{"compound": "orthorhombic Co3FeCe2P4", "space_group": "C222", "method": "DFT-PBEsol", "formation energy [eV/atom]": -1.08}
{"compound": "tetragonal Au2Pt4Cd3Mg3", "space_group": "I4/mmm", "method": "r²SCAN+SOC", "formation energy [eV/atom]": -0.54}
{"compound": "Ti6MoWGe4", "space_group": "C2/m", "method": "DFT-PBEsol", "formation energy [eV/atom]": -0.54}
{"compound": "tetragonal Pb2BeMgP4", "space_group": "I-4", "method": "DFT (LDA)", "formation energy [eV/atom]": -0.03}
{"compound": "tetragonal ZnPtLa2N", "space_group": "P4/mmm", "method": "DFT-PBEsol", "formation energy [eV/atom]": -0.80}
{"compound": "YZnIn2", "space_group": "P4/mmm", "method": "hybrid DFT (HSE06)", "remark": "doubtful: it includes the strain energy of another functional's geometry", "formation energy [eV/atom]": -0.46}
{"compound": "orthorhombic Sn2Si2CGe3", "space_group": "Amm2", "method": "hybrid DFT (HSE06)", "formation energy [eV/atom]": 0.41}
{"compound": "orthorhombic TiReB2", "space_group": "Amm2", "method": "DFT (r2SCAN)", "formation energy [eV/atom]": -0.77}
{"compound": "V9Ti2Re", "space_group": "Cmmm", "method": "hybrid DFT (HSE06)", "formation energy [eV/atom]": -0.07}
{"compound": "rhombohedral Ag4SrP2", "space_group": "R-3m", "method": "PET-OMat-S (machine-learned potential)", "formation energy [eV/atom]": -0.28}
{"compound": "monoclinic In6P3SbAs2", "space_group": "Cm", "method": "MACE-MPA-0 (machine-learned potential)", "formation energy [eV/atom]": -0.20}
{"compound": "tetragonal Zn2NbZr3", "space_group": "P4/mmm", "method": "r²SCAN-L", "formation energy [eV/atom]": -0.16}